We ran PET-MAD (on structures that it relaxed, not DFT) on the (10-10) surface of hexagonal GdCu5 and found that its dissociative adsorption barrier of gas-phase NH3 (MLIP, on MLIP-relaxed structures) is 0.00 eV and its ΔE‡(NH3* dissociation, MLIP//MLIP) is 0.75 eV.
When CsSn2Br5 (space group I4/mcm, No. 140) is calculated with r2SCAN+rVV10, the crystallographic density Dx is 4.73 g/cc, the energy relative to competing phases is -21 meV atom⁻¹ and the cohesive energy is 3.07 eV/atom.
When BaCu5S4 (space group Cm, No. 8) is calculated with r²SCAN, the net spin moment is 0.00 μ_B/atom.
When ZnPdSb2F16 (space group P-1, No. 2) is calculated with r2SCAN+rVV10, the heat of formation is -2.22 eV/atom.
We ran r²SCAN on K2BeBr4 (space group P21/m, No. 11) and found that its heat of formation is -1.67 eV/atom.
When K2NaAlO3 (space group C2/m, No. 12) is calculated with r²SCAN, the net spin moment is 0.00 μ_B/atom.
We ran our DFT code (r2SCAN) on 4H-SiC, doped with 10^20.7 cm⁻³ Al, grown at 2200 °C with anion share 0.9 and found that its log₁₀ of the hole density in cm⁻³ is 20.70, its acceptor ionization energy is 0.160 eV and its chemical-potential supersaturation is 0.0636 eV.
When V7W3Si6 (space group P-62m) is calculated with r²SCAN, the average volume per atom is 13.3 Å^3/atom.
We ran GGA-PBE on ReIr (space group Pmma) and found that its crystallographic density Dx is 21.58 g/cc, its energy relative to competing phases is -109 meV atom⁻¹, its cohesive energy is 7.88 eV/atom and its DOS(EF) is 0.52 per eV per atom.
We ran r²SCAN on IrTaO4 (space group I41md, No. 109) and found that its net spin moment is 0.00 μ_B/atom.
We ran DD-r2SCANH with spin-orbit coupling on 1T-GeI2 and found that its smallest vertical gap relative to the band gap Eg, both from DD-r2SCANH is 0.02 eV.
When 650 °C-grown MoS2 + 15% WS2 alloy (anion share 0.7, P dopant at 10^19.7 atoms/cm³) is calculated with our DFT code (r2SCAN), the log₁₀ of the hole density in cm⁻³ is 19.22, the log10 of the number of compensating elementary charges per cm³ is 12.65, the log₁₀ of the solubility C_sol in cm⁻³ is 17.36 and the chemical-potential supersaturation is 0.709 eV.
We ran r²SCAN on AcAl11SiO17N2 (space group P63mc, No. 186) and found that its crystallographic density Dx is 4.71 g/cc, its energy relative to competing phases is 39 meV atom⁻¹ and its cohesive energy is 6.40 eV/atom.
We ran the study of a defect (r2SCAN, against HSE06's band edges, with one trapped carrier's self-interaction removed) on silicon substituting for gallium (Si_Ga) in calcite-type GaBO3 (space group R-3c, No. 167) and found that its ΔHf of the defect at EF = E_VBM + Eg/2 in its most favorable growth limit is 0.67 eV.
We ran r²SCAN on La2CoPd (space group Amm2) and found that its heat of formation is -0.35 eV/atom.
When LaCoSi (space group P4/nmm, No. 129) is calculated with r2SCAN+rVV10 (remark: the magnetic order is undecided), the largest local moment is 0.84 μ_B, the μ0M is 0.00 T, the spin polarization ratio at the Fermi energy (absolute value) is 0.0 % and the energy advantage of parallel spin alignment over the best alternative arrangement is -3 meV per magnetic atom.
We ran DD-r2SCANH with spin-orbit coupling on Cu2CdI4 (space group I222, No. 23) and found that its smallest vertical gap relative to the band gap Eg, both from DD-r2SCANH is 0.00 eV.
When CuGaSe2 grown at 950 °C (anion share 1, Cu share 1) with Zn at a doping level of 10^20.2 cm⁻³ is calculated with VASP (PBEsol with hybrid band edges), the log₁₀ of the hole density in cm⁻³ is 18.56, the log10 of the number of compensating elementary charges per cm³ is 20.57 and the chemical-potential supersaturation is -0.443 eV.
When Na6SrSnO6 (space group R3) is calculated with r2SCAN+rVV10, the average volume per atom is 13.7 Å^3/atom.
When the (010) surface of BaNi4Ge (space group Cmmm, No. 65) (nonmagnetic calculation) is calculated with r²SCAN, the E_vac − EF is 2.45 eV.
We ran r²SCAN on EuIrP (space group P213, No. 198) and found that its crystallographic density Dx is 10.20 g/cc, its cohesive energy is 5.45 eV/atom and its DOS(EF) is 0.80 per eV per atom.
When the Σ3(112) grain boundary in vanadium with two segregated carbon atoms is calculated with our DFT code (PBE), the grain-boundary energy γGB is -0.397 J m-2, the solute segregation energy is -0.372 eV per solute and the embrittling potency is -0.150 eV per solute.
When CsSiN2H (space group Pca21, No. 29) is calculated with r2SCAN+rVV10, the net spin moment is 0.00 μ_B/atom.
When double perovskite Ba2MgWO6 is calculated with r²SCAN, the average surface energy of the equilibrium crystal shape is 1.20 J m-2, the flatness of the Wulff construction is 1, the degree of elongation of the equilibrium particle shape is 1, the Wulff crystal sphericity is 0.96 and the 5 nm particle formation energy is -2.885 eV/atom.